Calculated properties

a parallel bilayer of WSi2N4 with its upper layer shifted 1/6 of the cell's long diagonal from AbBcBbA AbBcBbA stacking (under a vertical pressure of 2 GPa, sites lettered from the bottom, anions in capitals, AbBcBbA BcCaCcB is at 1/3) was studied in r²SCAN+rVV10 (remark: not checked against measurements), where its energy (enthalpy) relative to AbBcBbA BcCaCcB stacking equals 60.16 meV per unit cell, its interlayer spacing between the facing atomic planes equals 3.070 Å and its electrostatic potential step (vacuum above minus below) equals 43.1 mV.